[PBE0-D3(BJ)//ωB97X-D3(BJ)] the gas-phase ion-pair formation e⁻ + Ga(NMe2)2 → Ga(NMe2)⁺ + NMe2⁻ + e⁻ (remark: not checked against measurements): 0 K thermochemical threshold energy = 7.89 eV
[B2GP-PLYP-D3(BJ)//ωB97X-D3(BJ)] the gas-phase ion-pair formation e⁻ + BF3(OMe2) → BF2(OMe2)⁺ + F⁻ + e⁻ (remark: not checked against measurements): 0 K thermochemical threshold energy = 8.90 eV
[B2GP-PLYP-D3(BJ)//ωB97X-D3(BJ)] gas-phase DI process e⁻ + Nb(SH)5 → 2e⁻ + Nb(SH)4⁺ + SH (remark: not checked against measurements): 0 K thermochemical threshold energy = 9.33 eV
[B2GP-PLYP-D3(BJ)//ωB97X-D3(BJ)] dissociative ionization of gas-phase AlCl2 by electron impact to give AlCl⁺ + Cl + 2e⁻ (remark: not checked against measurements): 0 K thermochemical threshold energy = 12.13 eV